Within DD-r2SCAN, gallium-site technetium in gallium phosphide (GaP) (in its lowest form at each charge) (remark: not checked against measurements) is found to have a (+/0) defect level above the top of the valence band of 0.29 eV, a pressure coefficient of the (+1/0) transition level relative to the valence band maximum of -15 meV/GPa and a linear pressure coefficient of E_CBM − ε(+1/0) of -3 meV/GPa.
Y on Mg's site in Mg3CdTe4 in P-43m (an ordered alloy) was studied in DFT-HSE06 (remark: the carriers may be the host's own; spin-orbit coupling matters here, and is left out; the host's gap may be too narrow; this method missed its lab check), where its (+/-) defect level above the top of the valence band equals 2.53 eV and its (+/-) defect level below the bottom of the conduction band equals 0.22 eV.
Within r2SCAN with HSE06 band edges, Au on Ga's site in luzonite Ga3AlAs4 in P-43m (an ordered alloy) (remark: not converged with the cell's size; spin-orbit coupling matters here, and is left out; less sure for a partly filled d or f shell; a lower state may be missing) is found to have a (0/-) defect level above the top of the valence band of 0.44 eV and a (0/-) defect level below the bottom of the conduction band of 1.23 eV.
an extra Mo atom in ordinary-density amorphous SiO2 built by bond switching (lowest-energy site per supercell, averaged over supercells) was studied in DFT-r2SCAN (remark: not checked against measurements; the glass is a bond-switching model; inside a band), where its (3+/2+) defect level above the top of the valence band equals -0.08 eV.
Within DD-r2SCAN, a Cl_S center in tungstenite (tungsten disulfide) in P6_3/mmc (μ_tot(q = +1) = 0 μB, μ_tot(q = 0) = 1 μB) is found to have a (+/0) defect level above the top of the valence band of 1.08 eV and a (+/0) defect level below the bottom of the conduction band of 0.43 eV.
freestanding 2H-WSe2 (monolayer, 4% biaxial tensile strain) with one adsorbed F atom was studied in rev-vdW-DF2 (remark: such values missed their lab check), where its (0/-) defect level above the top of the valence band equals 0.50 eV, its (0/-) defect level below the bottom of the conduction band equals 0.60 eV and its charge-state transition energy E(0/-1) on the absolute vacuum scale equals -4.93 eV.
Within DFT-HSE06, a N_O-B_Si pair in hafnon (hafnium silicate) (lowest-energy configuration for each charge state) (remark: the pair may not be bound; not checked against measurements) is found to have a (-/2-) defect level above the top of the valence band of 3.55 eV, a pressure coefficient of the (-1/-2) transition level relative to the valence band maximum of 14 meV/GPa and a linear pressure coefficient of E_CBM − ε(-1/-2) of 11 meV/GPa.
A Si_B-Si_B pair in zincblende boron arsenide (lowest-energy configuration for each charge state) was studied in DD-r2SCAN (remark: the pair may not be bound; not checked against measurements), where its (+/0) defect level above the top of the valence band equals 1.47 eV, its pressure coefficient of the (+1/0) transition level relative to the valence band maximum equals -6 meV/GPa and its linear pressure coefficient of E_CBM − ε(+1/0) equals 0 meV/GPa.
A N_O center in rutile tin dioxide in P4_2/mnm (spin-polarized, total moment 1 μB at charge state +4 and 2 μB at charge state +3, not the lowest-energy structure but a metastable one at charge state +4) was studied in DD-r2SCAN (remark: it has rearranged away from the named sites; the same atoms are lower as another defect; one charge is never the lowest (negative U); an unsure charge correction), where its (4+/3+) defect level above the top of the valence band equals 1.22 eV and its (4+/3+) defect level below the bottom of the conduction band equals 2.76 eV.
Within DD-r2SCAN, a V_Ti center in anatase titanium dioxide (spin-polarized, total moment 2 μB at charge state 0 and 1 μB at charge state -1, not the lowest-energy structure but a metastable one at charge state -1) (remark: one charge is never the lowest (negative U)) is found to have a (0/-) defect level above the top of the valence band of 2.31 eV and a (0/-) defect level below the bottom of the conduction band of 1.66 eV.
Within HSE06 on r2SCAN geometries, an extra Ag atom in amorphous HfO2 (mean over cells' lowest sites) (remark: not checked against measurements; a learned potential made the glass; charge or spin leaves the guest in some cells) is found to have a (2+/+) defect level above the top of the valence band of 0.80 eV.
Within G0W0 from r2SCAN + r2SCAN relaxation energies, a Se_O center in dysprosium oxide in Ia-3 (remark: an unsure finite-size correction; the host's gap may be too narrow; not converged with the cell's size; not checked against measurements; 4f levels left out) is found to have a (4+/2+) defect level above the top of the valence band of 1.15 eV.